Calculations on a Co substitutional on Al in AlTbSr$_{2}$Se$_{5}$ (Cmc2$_{1}$) with r2SCAN+rVV10 with HSE06 band edges yield a PL band width W(300 K) for electron capture by the 0 state of 0.33 eV.
Experiment gives AgSbS2 (C2/c) a band gap of 1.7 eV (miargyrite). With r²SCAN, we obtain for α-silver antimony sulfide (C2/c) a calculated E$_{gap}$ of 1.60 eV.
With r²SCAN, we obtain for one barium and one indium atom with their lattice sites swapped in brownmillerite barium indate (charge: 0) an energy cost of swapping two nearby atoms of 2.17 eV.
Calculations on a B substitutional on W in 2H-tungsten diselenide with r2SCAN+rVV10 with HSE06 band edges (remark: further charges may be stable) yield a 0–0 transition energy for electron capture starting from charge state 0 of 0.89 eV, a reorganization energy for electron capture by the q = 0 defect of 0.10 eV, a photoluminescence peak energy for radiative recombination of a conduction-band electron with the defect in charge state 0 of 0.80 eV and a PL band width W(300 K) for electron capture by the 0 state of 0.17 eV.
With r2SCAN+rVV10, we obtain for the (011) face of scandium thiophosphate (P$\bar{1}$) (top layer S, then S and Sc) a surface energy σ of 0.29 J m-2.
Calculations on a neutral vacant Y site in Ga$_{4}$Ti$_{2}$Y (I4/mmm) (Y-rich regime) with r²SCAN yield an unrelaxed formation energy E$_{f}$ of 3.79 eV and a change in net magnetisation of 0.0 μ_B.
With HSE, we obtain for the (110) face of AlGa$_{3}$P$_{4}$ (I$\bar{4}$2m) (top layer Ga$_{2}$P$_{2}$, then GaAlP$_{2}$, from the bulk band edges) a VBM depth below vacuum of 5.90 eV.
Calculations on an Al substitutional on Zr in ZrCuNaS$_{3}$ (Cmcm) (at the chemical potential limit most favorable to the defect) with r2SCAN with HSE06 band edges yield a defect formation enthalpy with the Fermi energy at midgap of 1.00 eV.
Calculations on a Zn-on-Se antisite defect in ZnMgSe$_{2}$ (Pmn2$_{1}$) (Wyckoff site 2a, x = 0, y = 0.43, z = 0.13) with HSE yield a (+2/+1) charge transition level above the VBM of 1.58 eV, a (+2/+1) charge transition level below the CBM of 1.43 eV, a (+1/0) charge transition level above the VBM of 1.97 eV, a (+1/0) charge transition level below the CBM of 1.04 eV, a (0/−1) charge transition level above the VBM of 2.57 eV and a (0/−1) charge transition level below the CBM of 0.44 eV.
Calculations on the (100) face of orthorhombic Ru$_{2}$Ge$_{3}$ (top layer a half layer of Ge, then Ge and 2 Ru) with r²SCAN yield an electron work function of 4.73 eV.
With r²SCAN, we obtain for the (10$\bar{1}$1) face of VNb$_{3}$S$_{6}$ (P6$_{3}$22) (top layer S, then S, Nb, S, S, Nb, S, S, Nb, S and V) an electron work function of 5.07 eV.
Calculations on interstitial Mg in Mg2CdO3 (P-3m1) with r2SCAN with HSE06 band edges (remark: further charges may be stable) yield an unpaired-spin count for q = +2 of 0.00, an unpaired-spin count for q = +1 of 1 and an unpaired-spin count for q = 0 of 0.00.
With r2SCAN with HSE06 band edges, we obtain for Fe on Ga's site in zinc-blende GaN (F-43m) a (+2/+1) charge transition level above the VBM of 0.06 eV, a (+2/+1) charge transition level below the CBM of 2.95 eV, a (+1/0) charge transition level above the VBM of 0.66 eV and a (+1/0) charge transition level below the CBM of 2.34 eV.
Calculations on the (001) face of Au$_{2}$Ca (Imma) (top layer 2 Au, then Ca) with r²SCAN yield a surface energy σ of 0.96 J m-2.
With r2SCAN with HSE06 band edges, we obtain for a Mg substitutional on Sc in ScLi$_{2}$IO$_{6}$ (R3) (remark: further charges may be stable) a PL band width W(300 K) for electron capture by the 0 state of 0.75 eV.
Calculations on a Pb substitutional on Bi in bismuth(III) arsenate (P2$_{1}$/c) (at the chemical potential limit most favorable to the defect) with r2SCAN with HSE06 band edges (remark: further charges may be stable) yield a defect formation enthalpy with the Fermi energy at midgap of 0.20 eV.